Calculated properties

According to r2SCAN with semicore states, an O atom (bonded to 2 In, 1 Ga and 1 Zn at 1.85 to 2.26 Å) in low-density a-InGaZnO4 (ρ = 4.75 g/cm³) (no defects, quench #8) (remark: such values missed their lab check; a learned potential made the glass) has a quadrupole coupling C_Q of ¹⁷O of 3.51 MHz.